Simulation summary

r²SCAN+rVV10 predicts that the band of the bend of OH bonded to Hf (mixed with the bend of OH bonded to Hf and Si; one mode per cell) at the reacting site after the step Hf-O-H* + Hf(NMe2)4 → Hf-O-Hf(NMe2)3* + HNMe2 (earlier: HfCl4 binds at O-H and loses Cl as HCl, then H2O replaces the grafted group's Cl with OH, releasing HCl (three times)) on α-cristobalite SiO2(101) slab bearing 4.9 single silanols (≡Si-OH) per square nanometer of surface (1.6 nm² cell) (remark: not checked against measurements; the product may have lower forms; less sure, as it couples to atoms that were held) has an infrared intensity (per cell, field normal to the surface) of 2.3 km/mol.
GGA-PBEsol predicts that the band of the Si-O stretch of OH bonded to Si (5 modes per cell) at the reacting site before the step O-H* + MoO2Cl2 → O-MoO2Cl* + HCl on Si(111) with each topmost Si atom capped by a single OH group (1.2 nm² cell) (remark: not checked against measurements; an idealized termination; rough, from few k-points) has an infrared intensity (per cell, summed over both in-plane directions) of 59 km/mol.
GGA-PBEsol predicts that the band of the Al-O stretch of OH bonded to two Al (mixed with the symmetric Mo-F stretch of F bonded to Mo; 3 modes per cell) at the reacting site after the step O-H* + MoF6 → O-MoF5* + HF on hydroxylated (0001) surface of α-Al2O3 at a bridging OH coverage of 15.3 nm⁻² (1.4 nm² cell) (remark: not checked against measurements; the product may have lower forms; less sure, as it couples to atoms that were held) has an infrared intensity (per cell, field normal to the surface) of 33 km/mol.
GGA-PBEsol gives the band of the Si-N stretch of NH bonded to Hf and Si (mixed with the rock of NH2 bonded to Si; one mode per cell) at the reacting site after the step N-H* + HfCp(NMe2)3 → N-Hf(C5H5)(NMe2)2* + HNMe2 on β-Si3N4(0001) with 6.0 NH2 and 6.0 NH per nm² (1.5 nm² cell) (remark: not checked against measurements; the product may have lower forms) an infrared intensity (per cell, field normal to the surface) of 56 km/mol.
rev-vdW-DF2 predicts that the band of the N-C stretch of CH3 bonded to N (mixed with the N-C stretch of CH2 bonded to two Mo and N; one mode per cell) at the reacting site after the step NMe2* → MeN=CH2* + H* (earlier: NMe2 is adsorbed alone) on pristine Mo(110) (1.1 nm² cell) (remark: not checked against measurements; the product may have lower forms) has an infrared intensity (per cell, field normal to the surface) of 6.5 km/mol.